Calculated properties

[LDA] Al3P2As [C2/c] (remark: doubtful: it includes the strain energy of another functional's geometry): E_f = -0.3 eV/atom